Computed values

At the r2SCAN+rVV10 level, a (0001) slab of Cs2PtF6 (cesium hexafluoroplatinate(IV)) [P-3m1] shows an ionization potential (IP) of 6.19 eV.
At the r2SCAN+U with the gap of HSE06, with independent particles level, Ni2SiO4 (nickel(II) orthosilicate) [Fd-3m] shows an optical constant k of the film at 193 nm of 0.49 and a film refractive index at 193 nm of 2.12.
According to r2SCAN+rVV10, BaBiAs2 [C2/m] has a bulk modulus B of 36 GPa.
At the r2SCAN+rVV10 level, a (1 1 0)-oriented CuInSiTe4 surface [I-4] shows a surface energy γ of 0.61 J m⁻².